Within r2SCAN, Zn₂SnO₄ (P₄₁₂₂) with W replacing 25% of the Sn atoms, i.e. 3.1×10²¹ W atoms per cm³ (neutral dopants in a periodic supercell, undoped r2SCAN lattice parameters, without SOC) (remark: the same calculation in HSE06 missed its lab check; dopant states pin the Fermi level, so the carrier count is an estimate) is found to have a calculated Δ(E_C − E_V) on doping for the host-like band edges of 0.248 eV. Within r²SCAN ΔSCF on r²SCAN+rVV10 geometries, a C atom (in C4F6; bonded to 2 C and F) of reacted hexafluorobutadiene (inserted into a surface Ge-Si bond) on Si0.5Ge0.5(100), with OH on each dimer's Si and H on its Ge, on alternate sides of the row (coverage 0.82 per nm²) (remark: not checked against measurements; one random arrangement of the alloy; other products may be lower) is found to have an initial-state part of the C 1s shift (relative to C bonded to 2 C and F in gaseous C4F6) of -0.33 eV.